Simulation summary

Crystal	Case	Theory	Ionisation energy [eV]
Na2HgO2	thin film exposing the (110) face, t ≈ 7 Å, outermost Hg atoms replaced with Ca	PBE+D3(BJ)	2.38